Calculations on CaSn2Se3 [P-3m1] with SevenNet-0 (machine-learned potential) (remark: without LO-TO splitting) yield a highest zone-center phonon of 187 cm-1.
Calculations on ordered SnSe0.5Te0.5 [P4/mmm] with PET-OMat-S (machine-learned potential) (remark: without LO-TO splitting) yield a highest zone-center phonon of 76 cm-1.
Calculations on ordered Ba0.8Ca0.2O [I4/m] with MACE-MPA-0 (machine-learned potential) (remark: without LO-TO splitting) yield a highest zone-center phonon of 308 cm-1.
Calculations on LuTiNO2 [Imma] with MACE-MPA-0 (machine-learned potential) (remark: without LO-TO splitting) yield a highest zone-center phonon of 724 cm-1.
With PET-MAD-S 1.6 (machine-learned potential), we obtain for LiHfRh4Zn2 [P4/mmm] (remark: without LO-TO splitting) a highest zone-center phonon of 438 cm-1.
With PET-OMat-S (machine-learned potential), we obtain for Cu2AgSb [P4/mmm] (remark: without LO-TO splitting) a highest zone-center phonon of 157 cm-1.
With SevenNet-0+D3(BJ) (machine-learned potential), we obtain for SbAs7O12 [P1] (remark: without LO-TO splitting) a highest zone-center phonon of 698 cm-1.
Calculations on NaLi2LaBi2 [P-3m1] with DFT-PBEsol (remark: without LO-TO splitting) yield a highest zone-center phonon of 336 cm-1.